DFT results

ωB97M-V//r2SCAN+rVV10 gives the reaction Hf* + Hacac(g) → Hf(acac)* + H* (on O) at a top Hf atom (originally bonded to 5 O) on bare amorphous HfO2 surface (simulation cell with a 1.19 nm² cross-section parallel to the surface) (remark: not checked against measurements; one patch of a glass that a learned potential made) a ligand-uptake reaction energy of -3.36 eV.
RPBE//r2SCAN+rVV10 gives the reaction AlH* + F* + SiH4(g) → AlH2* + SiH3F(g) at a top Al atom (originally bonded to 5 F) on (11-20) facet of α-AlF3 (simulation cell with a 1.39 nm² cross-section parallel to the surface) (remark: not checked against measurements) a ligand-uptake reaction energy of 0.89 eV.
HSE06-D3(BJ)//r2SCAN+rVV10 gives the reaction Al* + CH3SH(g) → Al(SCH3)* + H* (on O) at a top Al atom (originally bonded to 3 O) on bare α-Al2O3(0001) (1.37 nm² cell) (remark: not checked against measurements) a ligand-uptake reaction energy of -1.66 eV.